HSE run on O dangling bond (backed by one Si) near the interface of SiO2 on 3C-SiC(001), 3.6 Å into the amorphous SiO2 from interface 1, Fermi level at the VBM of 3C-SiC, against H2 molecules (remark: one site in one model; not checked against measurements) finished: E_form(q = 0) with respect to the H-passivated site = 3.27 eV